First-principles data

Formula; Method; Result
CdTe, doped with 10^19.3 cm⁻³ Na and 10^18.8 cm⁻³ Cl, grown at 1000 °C with anion share 0.25; VASP (PBEsol); "log10 of the hole concentration in cm⁻³ 11.21; solid solubility as log10(atoms/cm³) 17.08; supersaturation in energy terms 0.220 eV"
BAs, doped with 10^18.75 cm⁻³ Be, grown at 900 °C with anion share 0.5; our DFT code (r2SCAN); "log10 of the hole concentration in cm⁻³ 18.75; solid solubility as log10(atoms/cm³) 19.52; supersaturation in energy terms -0.358 eV"
solid solution of 33 mol% GaAs in GaP, Be-doped at a level of 10^17.5 cm⁻³, after growth at 1000 °C with anion share 0.5; HSE (33% exact exchange) defect energies in mass action; "log10 of the hole concentration in cm⁻³ 17.45; log₁₀ of the concentration of compensating charges in cm⁻³ 12.38; solid solubility as log10(atoms/cm³) 19.76; supersaturation in energy terms -1.10 eV"
AlAs with an InAs content of 20%, doped with 10^19 Cd atoms/cm³ and 10^18.7 Te atoms/cm³, after growth at 900 °C with anion share 0.85; VASP (PBEsol with hybrid band edges); "log10 of the hole concentration in cm⁻³ 17.73; solid solubility as log10(atoms/cm³) 19.17; supersaturation in energy terms -0.0918 eV"